Simulation summary

compound & space group & case & method & mixing enthalpy ΔH_mix [meV/atom] & solid-solution interaction parameter W [eV per shared site] & density [g/cm3] & departure of the cell volume from Vegard's law (positive if larger) [%] \\
\hline
Sc0.25Zr0.75Ni2Sn & Fm-3m & random alloy & r²SCAN & -0.7 & -0.015 & 8.57 & 0.2 \\